(110) surface of diamond covered with hydrogen except at the reaction site, reaction BH3(g) → BH2* + H* (dissociative adsorption) at two bonded surface atoms (bare C and bare C), 1.07 nm² cell; r²SCAN+rVV10; zero-point energy correction to the activation energy from the adsorbed state: -0.01 eV; zero-point correction to E_TS, with the separated reactants as the zero of energy: 0.13 eV; change in the pre-reaction adsorption energy on including ZPE: 0.14 eV; ZPE contribution to the overall reaction energy, from the separated reactants to the product: 0.28 eV
OH-terminated α-cristobalite SiO2(101) with 4.9 OH nm⁻² as single silanols, reaction O-H* + B(NMe2)3 → O-B(NMe2)2* + HNMe2 (first ligand exchange), 1.63 nm² cell; r²SCAN+rVV10; zero-point energy correction to the activation barrier from the adsorbed state: 0.06 eV; ΔZPE‡ relative to the separated reactants: 0.07 eV; vibrational zero-point contribution to the adsorption energy ΔE_ads in the pre-reaction complex: 0.01 eV; reaction zero-point energy change ΔZPE (infinitely separated reactants to infinitely separated products): -0.02 eV
clean InN(000-1)-2×2 with In adatoms, reaction CH4(g) → CH3* + H* (dissociative adsorption; CH3 goes to the In adatom and H to the N rest atom) at an adatom and the nearest rest atom (bare In and bare N), 1.30 nm² cell; r²SCAN+rVV10; zero-point energy correction to the activation energy from the adsorbed state: -0.17 eV; zero-point correction to E_TS, with the separated reactants as the zero of energy: -0.14 eV; change in the pre-reaction adsorption energy on including ZPE: 0.03 eV; ZPE contribution to the overall reaction energy, from the separated reactants to the product: 0.06 eV
bare Ni(100), etch step SF6(g) → 2 F (each on 2 Ni) + SF4 (on 2 Ni), where the SF4 is held only through its F, with no bond from its S to the surface (SF6 breaking its S-F bond), 0.96 nm² cell; r²SCAN+rVV10; zero-point correction to the activation barrier from the adsorbed state: -0.13 eV; ZPE(TS) − ZPE(separated reactants): -0.13 eV; ZPE contribution to the adsorption energy of the unreacted adsorbed state: 0 eV; ZPE(product) − ZPE(separated reactants): -0.16 eV
Ge(100)-(2×1), with one SH and one H on each dimer, and every SH on the same side of the row, etch step (*Ge)2(*GeH)Ge(SH) + HCl(g) → (*Ge)2(*GeH)GeCl + H2S(g) (HCl replacing SH), at the Ge that starts bonded to S at 2.27, Ge at 2.45, Ge at 2.46 and Ge at 2.51 Å, whose 2.27 Å bond breaks, 1.28 nm² cell; r²SCAN+rVV10; ZPE correction to the activation energy from the adsorbed state: 0.00 eV; ZPE correction to E_TS (referenced to the separated reactants): 0.05 eV; ZPE(adsorbed reactant state) − ZPE(separated reactants): 0.05 eV; ZPVE term in ΔE_r (sep. reactants → sep. products): 0.00 eV
amorphous HfO2 with 6.7 OH per nm², reaction O-ZrCl3* + H2O → O-ZrCl2(OH)* + HCl (co-reactant's ligand exchange; following O-H* + ZrCl4 → O-ZrCl3* + HCl; the grafted Zr is bonded to one O and one OH of the surface), 1.19 nm² cell; r²SCAN+rVV10 (remark: one patch of a glass that a learned potential made; the saddle may be that of another motion); zero-point energy correction to the activation barrier from the adsorbed state: -0.20 eV; ΔZPE‡ relative to the separated reactants: -0.08 eV
otherwise uncovered (110) surface of InP, reaction AsH2C(CH3)3(g) + CH3* → AsHC(CH3)3* + CH4(g) (exchange with a surface group; the molecule's H atom bonds to the surface group's C atom, and the rest of the molecule stays on the surface) at a surface In atom, a neighbouring P bears H, 1.47 nm² cell; r²SCAN+rVV10; zero-point energy correction to the activation energy from the adsorbed state: -0.07 eV; zero-point correction to E_TS, with the separated reactants as the zero of energy: -0.06 eV; change in the pre-reaction adsorption energy on including ZPE: 0.01 eV; change in the reaction energy on including ZPE, for separated reactants going to separated products: 0.04 eV
clean (110) face of GaAs, reaction CBr4(g) → CBr3* + Br* (dissociative adsorption; CBr3 goes to the As atom and Br to the Ga atom) at two top atoms that face each other across a trough (bare Ga and bare As), 1.35 nm² cell; r²SCAN+rVV10; zero-point energy correction to the activation energy from the adsorbed state: -0.03 eV; zero-point correction to E_TS, with the separated reactants as the zero of energy: -0.02 eV; change in the pre-reaction adsorption energy on including ZPE: 0.01 eV; ZPE contribution to the overall reaction energy, from the separated reactants to the product: 0.01 eV
H-saturated 3C-SiC(001) (2×1) surface, reaction SiH4(g) + H* → SiH3* + H2(g) (exchange with a surface group; the molecule's Si atom gives one of its own H atoms to the leaving group, and takes the surface's) at a surface Si atom, 1.52 nm² cell; r²SCAN+rVV10; zero-point energy correction to the activation energy from the adsorbed state: -0.12 eV; zero-point correction to E_TS, with the separated reactants as the zero of energy: -0.09 eV; change in the pre-reaction adsorption energy on including ZPE: 0.04 eV; change in the reaction energy on including ZPE, for separated reactants going to separated products: -0.11 eV
MgCl2 (10-14), ligand transfer Cl* + Hacnac → acnac* + HCl (acnac = 4-iminopent-2-en-2-olate), which hands acnac to a top Mg atom (originally bonded to 5 Cl), 1.56 nm² cell; r²SCAN+rVV10; zero-point correction to the activation barrier from the adsorbed state: -0.13 eV; ZPE(TS) − ZPE(separated reactants): -0.09 eV; ZPE contribution to the adsorption energy of the unreacted adsorbed state: 0.04 eV
clean (110) face of GaSb, reaction Ga(C2H5)3(g) → Ga(C2H5)2* + C2H5* (dissociative adsorption; Ga(C2H5)2 goes to the Sb atom and C2H5 to the Ga atom) at two bonded surface atoms (bare Ga and bare Sb), 1.58 nm² cell; r²SCAN+rVV10; zero-point energy correction to the activation energy from the adsorbed state: 0.02 eV; zero-point correction to E_TS, with the separated reactants as the zero of energy: 0.02 eV; change in the pre-reaction adsorption energy on including ZPE: 0.00 eV; ZPE contribution to the overall reaction energy, from the separated reactants to the product: 0.03 eV
LiF (100), ligand transfer F* + SiCl(CH3)3 → Cl* + SiF(CH3)3, which hands Cl to a top Li atom (originally bonded to 5 F), 1.18 nm² cell; r²SCAN+rVV10; zero-point correction to the activation barrier from the adsorbed state: -0.02 eV; ZPE(TS) − ZPE(separated reactants): -0.02 eV; ZPE contribution to the adsorption energy of the unreacted adsorbed state: 0 eV
Si(110), with one H on each top Si atom, etch step (*Si)(*SiH)2SiH + NF2(g) → (*Si)(*SiH)2Si• + NHF2(g) (NF2• taking H), 1.25 nm² cell; r²SCAN+rVV10; ZPE correction to the activation energy from the adsorbed state: -0.05 eV; ZPE correction to E_TS (referenced to the separated reactants): -0.04 eV; ZPE(adsorbed reactant state) − ZPE(separated reactants): 0.02 eV; ZPVE term in ΔE_r (sep. reactants → sep. products): 0.15 eV
AlAs(110) (clean surface), reaction PH2C(CH3)3(g) → PHC(CH3)3* + H* (dissociative adsorption; PHC(CH3)3 goes to the Al atom and H to the As atom) at two bonded surface atoms (bare Al and bare As), 1.36 nm² cell; r²SCAN+rVV10; zero-point energy correction to the activation barrier from the adsorbed state: -0.12 eV; ΔZPE‡ relative to the separated reactants: -0.09 eV; vibrational zero-point contribution to the adsorption energy ΔE_ads in the pre-reaction complex: 0.03 eV; ΔZPE_rxn (separated reactants → product): -0.03 eV
(NH2 + H)/GaN(10-10) at a coverage of one NH2 on each surface Ga and one H on each surface N, reaction N-H* + InMe3 → N-InMe2* + CH4 (first ligand exchange), 0.99 nm² cell; r²SCAN+rVV10; zero-point energy correction to the activation barrier from the adsorbed state: -0.18 eV; ΔZPE‡ relative to the separated reactants: -0.13 eV; vibrational zero-point contribution to the adsorption energy ΔE_ads in the pre-reaction complex: 0.05 eV; reaction zero-point energy change ΔZPE (infinitely separated reactants to infinitely separated products): -0.02 eV
hydroxylated α-Al2O3(0001) (15.3 bridging OH nm⁻²), reaction O-H* + GeMe4 → O-GeMe3* + CH4 (first ligand exchange), 1.37 nm² cell; r²SCAN+rVV10; zero-point energy correction to the activation barrier from the adsorbed state: -0.07 eV; ΔZPE‡ relative to the separated reactants: -0.08 eV; vibrational zero-point contribution to the adsorption energy ΔE_ads in the pre-reaction complex: -0.01 eV; reaction zero-point energy change ΔZPE (infinitely separated reactants to infinitely separated products): -0.10 eV
clean (110) face of InSb, reaction AsH3(g) → AsH2* + H* (dissociative adsorption; AsH2 goes to the In atom and H to the Sb atom) at two bonded surface atoms (bare In and bare Sb), 1.80 nm² cell; r²SCAN+rVV10; zero-point energy correction to the activation energy from the adsorbed state: -0.10 eV; zero-point correction to E_TS, with the separated reactants as the zero of energy: -0.06 eV; change in the pre-reaction adsorption energy on including ZPE: 0.04 eV; ZPE contribution to the overall reaction energy, from the separated reactants to the product: -0.01 eV
hydroxylated rutile SnO2(110) (4.7 terminal OH nm⁻², 4.7 bridging OH nm⁻²), reaction O-H* + AlMe3 → O-AlMe2* + CH4 (first ligand exchange), 1.29 nm² cell; r²SCAN+rVV10 (remark: other bonds change too; sensitive to the slab's thickness); zero-point energy correction to the activation energy from the adsorbed state: -0.10 eV; zero-point correction to E_TS, with the separated reactants as the zero of energy: 0.01 eV; change in the pre-reaction adsorption energy on including ZPE: 0.10 eV; change in the reaction energy on including ZPE, for separated reactants going to separated products: 0.07 eV